DFT results

## CuAu-type CuInS₂, Pd dopant on an In site, substitution level 1/8
r2SCAN+rVV10 results
ΔE_sub: 2.03 eV